With r2SCAN meta-GGA, we obtain for aluminum-site tin (Sn(Al)) (10-fold site) in NiAl5 (space group I4/mcm) (1 out of 40) an a-axis length of 6.188 Å, a c lattice constant of 9.831 Å, a doped-site bond distance d_avg, averaged over the 10 nearest neighbours of 2.774 Å and a volume change per atom of 1.377 %.

With GGA-PBEsol, we obtain for Ce2CuO4 (space group I4/mmm) an a-axis length of 3.923 Å, a c lattice constant of 11.74 Å, a mass per unit volume of 7.497 g cm⁻³, a mean nearest-neighbour (NN) spacing of 2.171 Å and a mean interatomic distance between cerium and its 4 nearest neighbouring atoms of 2.328 Å.

Calculations on sulfur-site chlorine (Cl(S)) (site 2 of 2) in Y4AgSeS2 (space group P2/m) (1 out of 8) with r2SCAN meta-GGA yield an a-axis length of 6.995 Å, a lattice parameter b of 3.960 Å, a c lattice constant of 7.062 Å, a doped-site bond distance d_avg, averaged over the 6 nearest neighbours of 2.920 Å and a volume change per atom of 0.723 %.

With r2SCAN meta-GGA, we obtain for TaW5Mo6 (space group Immm) an a-axis length of 4.477 Å, a lattice parameter b of 6.336 Å, a c lattice constant of 13.46 Å, a mass per unit volume of 14.58 g cm⁻³, a mean nearest-neighbour (NN) spacing of 2.730 Å and a min. internuclear distance of 2.723 Å.

With r2SCAN meta-GGA, we obtain for niobium-site molybdenum (Mo(Nb)) in NbNi9Cu2 (space group P4/mmm) (1 out of 4) an a-axis length of 3.561 Å, a c lattice constant of 10.52 Å, a doped-site bond distance d_avg, averaged over the 12 nearest neighbours of 2.514 Å and a volume change per atom of -0.371 %.

With GGA-PBEsol, we obtain for aluminum-site palladium (Pd(Al)) in A15 V3Al (1 out of 8) an a-axis length of 4.748 Å, a doped-site bond distance d_avg, averaged over the 12 nearest neighbours of 2.671 Å and a volume change per atom of -0.267 %.

With GGA-PBEsol, we obtain for PrRu2P2 (space group I4/mmm) an a-axis length of 4.027 Å, a c lattice constant of 9.648 Å, a mass per unit volume of 8.595 g cm⁻³, a mean nearest-neighbour (NN) spacing of 2.494 Å and a min. internuclear distance of 2.343 Å.

With r2SCAN meta-GGA, we obtain for Ba4PoI4 (space group C2/m) an a-axis length of 16.17 Å, a lattice parameter b of 5.005 Å and a c lattice constant of 12.18 Å.

Calculations on TaSi2C3 (space group Cmc21) with r2SCAN meta-GGA yield an a-axis length of 9.880 Å, a lattice parameter b of 5.654 Å, a c lattice constant of 4.859 Å, a mass per unit volume of 6.684 g cm⁻³, a mean nearest-neighbour (NN) spacing of 1.904 Å and a min. internuclear distance of 1.854 Å.

Calculations on germanium-site rhodium (Rh(Ge)) in Cr3Si-type V3Ge (1 out of 8) with r2SCAN meta-GGA yield an a-axis length of 4.735 Å, a doped-site bond distance d_avg, averaged over the 12 nearest neighbours of 2.661 Å and a volume change per atom of -0.076 %.

Calculations on gold-site copper (Cu(Au)) in La3Au2Ag3 (space group P31m) (1 out of 6) with r2SCAN meta-GGA yield an a-axis length of 7.565 Å, a c lattice constant of 4.083 Å, a doped-site bond distance d_avg, averaged over the 9 nearest neighbours of 3.016 Å and a volume change per atom of -0.926 %.

Calculations on RhNi3Pd2 (space group P4/mmm) with GGA-PBEsol yield an a-axis length of 2.636 Å, a c lattice constant of 10.75 Å, a mass per unit volume of 10.93 g cm⁻³, a mean nearest-neighbour (NN) spacing of 2.572 Å and a mean interatomic distance between nickel and its 12 nearest neighbouring atoms of 2.603 Å.